Calculated properties

Within GGA-PBEsol, Ir2CoPtGe4Si4 in P2/m is found to have a formation energy from the elements of -0.4 eV per atom.
Within r²SCAN, a neutral H interstitial in YPd3Se4 in Pm-3n (32-atom cell, from the pure elements) is found to have a defect formation enthalpy ΔH_f of 1.8 eV.
Within r2SCAN+SOC, the (110) surface plane of tetragonal HfPdCu in I4mm (t_film = 7.1 Å) is found to have an electronic DOS in a window of about ±0.2 eV centered on the Fermi energy of 0.629 states/eV per atom.
Ga substituting for In in Nb3In in Pm-3n (1 in 8) was studied in r²SCAN, where its substitutional energy equals -0.7 eV.
Within vdW-DF-C09, a neutral Sn antisite on the Cu site (SnCu) (site 5 of 5) in trigonal AuCu5Sn3Bi3 in P3m1 (relative to the pure elements, supercell of 36 atoms) (remark: doubtful: it includes the strain energy of another functional's geometry) is found to have a defect formation enthalpy ΔH_f of 0.6 eV.
monoclinic TaW3Si8 in C2/m was studied in PET-OMat-S (machine-learned potential), where its volume equals 14 A^3/atom.
Within r2SCAN+D3(BJ), monoclinic CaAgTeCl in C2/m is found to have an electron band mass of 0.30 m0.
A neutral Sb-on-P antisite in Ti4C2SbP in P-6m2 (32-atom cell, from the pure elements) was studied in SevenNet-l3i5 (machine-learned potential), where its defect formation enthalpy ΔH_f equals 2.2 eV.